DFT results

wolframite-type scandium tantalate
functional: DFT (PBEsol)
mean separation ⟨d⟩ between scandium and its 8 closest neighbors: 2.381 Å